Computed values

r2SCAN+rVV10 gives SnSc3N (Pm-3m) (partner: MgO(001)) a work of adhesion to MgO(001) by r2SCAN+rVV10 of 2.25 J/m² and a wetting ratio with MgO(001) by r2SCAN+rVV10 of 0.82.
r2SCAN meta-GGA gives ZnCo2O4 (Fd-3m) a volume of 9 Å³/atom.
r2SCAN+rVV10 predicts that Ag (100) (Fm-3m) deposited on YF3 (010) (Pnma) (remark: this method failed a lab check: work of separation) has a work of separation of 0.380 J/m².
DFT (PBEsol) predicts that Ru4ScDySi2C2 (Amm2) has a density of 8.05 g/cm³, an energy above competing phases of 42 meV/atom and a states at Fermi level of 0.48 per eV per atom.
r2SCAN meta-GGA predicts that the InP (110)/ZrC interface has an interface energy of 0.384 J/m².
r2SCAN+rVV10 predicts that Ru (10-10) (P6_3/mmc) deposited on InAs (110) (F-43m) (remark: this method failed a lab check: work of separation) has a work of separation of 2.54 J/m².
r2SCAN+rVV10 predicts that MgGeN2 (100) (Pna2_1) deposited on AlInN2 (010) (Pmc2_1) [wurtzite (10-10)] has a work of separation of 3.65 J/m², a shortest distance across of 1.92 Å and an interface dipole of -0.0384 eV.
r2SCAN meta-GGA gives VTaTiB6 (P-6m2) a shear modulus of 243 GPa and a Young's modulus of 562 GPa.
r2SCAN meta-GGA gives IrPt on a-HfSiO4 (remark: a learned potential made the glass; this method failed a lab check: effective work function on HfO₂) an effective work function of 5.34 eV.
r2SCAN+rVV10 predicts that Ar (111) (Fm-3m) deposited on Si3N4 (10-10) (P31c) has a work of separation of 0.212 J/m², a shortest distance across of 2.62 Å and an interface dipole of -0.818 eV.
r2SCAN+rVV10 with HSE06 band edges gives a Zr (10-10) (P6_3/mmc)/SrO (100) (Fm-3m) stack (remark: this method failed a lab check: a barrier's change between two metals on one substrate) an electron barrier of 0.504 eV and a hole barrier of 4.27 eV.
HSE06 + SOC predicts that InGaAs (93.75% In)/In0.1875Al0.8125As0.1875Sb0.8125 on a (001) In0.875Al0.125As substrate has an electron barrier from the first layer into the second of 1.30 eV, a hole barrier from the first layer into the second of -0.274 eV, a theoretical first layer's gap of 0.322 eV and a theoretical second layer's gap of 1.35 eV.
r2SCAN meta-GGA predicts that the interface between a-Al0.7P0.3O1.8 and GaN (remark: a learned potential made the glass) has an insulator density of 2.42 g/cm³ and an insulator's optical permittivity of 2.25.
r2SCAN meta-GGA predicts that the (001) facet of Tl2Ge2O7 (Imma) has an ionization energy of 6.9 eV.
r2SCAN+rVV10 with HSE06 band edges gives Fm-3m RbF(100) on I4mm Pb2ZrTiO6(110) [perovskite (100)] a valence offset (film less substrate) of -3.48 eV.
r2SCAN+rVV10 predicts that Hf3Al3C5 (0001) (P6_3/mmc) deposited on CaS (100) (Fm-3m), coincidence cell 2 (remark: this method failed a lab check: work of separation) has a work of separation of 0.868 J/m².
r2SCAN+rVV10 predicts that C2/m Ni3Sn4(001) on P42/nmc ZrO2(100) has a shortest distance across of 1.92 Å and an interface dipole of 1.21 eV.
r2SCAN+rVV10 predicts that CoPt (001) (P4/mmm) deposited on AlGaN2 (100) (Pmc2_1) [wurtzite (11-20)] has a shortest distance across of 2.10 Å and an interface dipole of 0.0296 eV.
r2SCAN+rVV10 with HSE06 band edges predicts that BaSnO3 (110) (Pm-3m) on HfO2 (110) (Fm-3m) has a valence offset (film less substrate) of -0.538 eV and a conduction offset (film less substrate) of -3.39 eV.
r2SCAN+rVV10 predicts that Pm-3m KZnF3(110) on F-43m CdS(110) has a work of separation of 0.871 J/m², a shortest distance across of 2.44 Å and an interface dipole of -0.123 eV.
r2SCAN+rVV10 gives NbN (100) (Fm-3m) deposited on NdHg (100) (Pm-3m) a work of separation of 2.08 J/m², a shortest distance across of 2.45 Å and a contact potential of 0.157 eV.
r2SCAN+rVV10 with HSE06 band edges predicts that ZrO2 (101) (P4_2/nmc) on Ag2GeS3 (100) (Cmc2_1) has a valence offset (film less substrate) of -1.86 eV and a conduction offset (film less substrate) of 2.21 eV.
r2SCAN+rVV10 predicts that LaPb3 (110) (Pm-3m) deposited on BAs (110) (F-43m), coincidence cell 3 (remark: this method failed a lab check: work of separation) has a work of separation of 1.76 J/m².
r2SCAN meta-GGA gives WSi on amorphous Al2O3 (remark: a learned potential made the glass) a work function of the parted electrode of 4.68 eV and a unrelaxed work of separation of 1.25 J/m².
HSE06 + SOC gives GaAsSb (68.75% Sb)/GaAs on a (110) In0.235Ga0.765As substrate an electron barrier from the first layer into the second of -0.256 eV, a hole barrier from the first layer into the second of 0.772 eV, a theoretical first layer's gap of 0.456 eV and a theoretical second layer's gap of 0.973 eV.
r2SCAN+rVV10 with HSE06 band edges predicts that NaF (100) (Fm-3m) on BN (0001) (P6_3/mmc) has a valence offset (film less substrate) of -1.98 eV and a conduction offset (film less substrate) of 1.34 eV.
r2SCAN+rVV10 gives Al (111) (Fm-3m) deposited on K2Te (111) (Fm-3m) (remark: this method failed a lab check: work of separation) a work of separation of 0.341 J/m².
r2SCAN+rVV10 gives polar orthorhombic hafnia-type HfO2 (110) with a W (110) overlayer (remark: this method failed a lab check: a work of adhesion's change between two substrates) a work of separation of 2.00 J/m², a work of adhesion (at most twice the metal's surface energy) of 2.00 J/m² and a contact angle of 119 degrees.
r2SCAN meta-GGA predicts that the (010) facet of Zr3P (Cmcm) has a surface energy of 1.8 J/m2.
r2SCAN+rVV10 gives YF3 (010) with a V (110) overlayer a spacing of 2.14 Å.
r2SCAN+rVV10 predicts that Pnma LaGaO3(001) on Pnma GdScO3(100) has a work of separation of 3.06 J/m², a shortest distance across of 1.97 Å and an interface dipole of 0.223 eV.
r2SCAN+rVV10 with HSE06 band edges gives NaCl (110) (Fm-3m) on SnWO4 (010) (Pnna) a valence offset (film less substrate) of -2.33 eV and a conduction offset (film less substrate) of 2.57 eV.